First-principles data

formula & symmetry & theory & result \\
\hline
Fe3TiO6 & No. 1 & r²SCAN+U & volume 10.6 Å³ per atom \\
Rb2PbAs2 & No. 72 & HSE06 & formation energy -0.32 eV per atom \\
CsBaCl3 & P4/mbm & r²SCAN+rVV10 & density 3.20 g/cm³; energy above competing phases 86 meV/atom; cohesive energy 4.06 eV/atom \\
TlBiO2I & No. 123 & r²SCAN+rVV10 & volume 21.5 Å³ per atom \\